| Compound | Space group | System | Method | Result |
|---|---|---|---|---|
| ZrWAg2S4 | P3m1 | - | vdW-DF | energy of formation -0.80 eV per atom |
| ZnPb | P-6m2 | on the lattice of CdPb | PBE+D3(BJ)+SOC | density of states within about 0.2 eV of the Fermi level 0.464 states/eV per atom |
| In2GaP3 | P3m1 | -1% isotropic strain within the (0001) plane | HSE06@PBE | calculated smallest direct gap 1.177 eV |
| Nb2CAs MAX phase | - | under biaxial strain of +1.5% in the (0001) plane, other dimensions fixed | DFT (PBEsol) | density of states within about 0.2 eV of the Fermi level 0.356 states/eV per atom; energy relative to the unstrained cell 8.749 meV/atom; mean in-plane stress, positive in tension 6.766 GPa |